Within r2SCAN+U, Cu₃FeGaRh₃O₉ (space group P3m1) is found to have a stabilisation energy of non-collinear magnetic order at fixed crystal structure of 0.7 meV per magnetic atom and an E_FM − E_min (minimum over collinear and non-collinear orders) of 7 meV per magnetic atom.